Computed values

When Ag₂GeTe₄Zn in No. 121 is calculated with PET-OMAD-S (machine-learned potential), the K0 is 47 GPa.
We ran WC on Ag₂HfSSe₂ in No. 12 and found that its volume is 22.3 Å^3/atom.
When CoCu₃Sc₄ in No. 123 (-1.2% (001) biaxial strain) is calculated with DFT (PBEsol), the a-axis lattice constant is 3.124 Å, the c-axis lattice parameter is 13.07 Å, the crystallographic density Dx is 5.593 g/cm^3, the avg. NN distance rNN is 2.732 Å, the shortest center-to-vertex distance in the Co coordination polyhedron is 2.681 Å and the longest center-to-vertex distance in the Co coordination polyhedron is 2.681 Å.
When Mg₃Pb₂Pd₄ in No. 164 is calculated with r2SCAN meta-GGA, the electronic density of states near the Fermi level (within about 0.2 eV) is 0.283 states/eV per atom.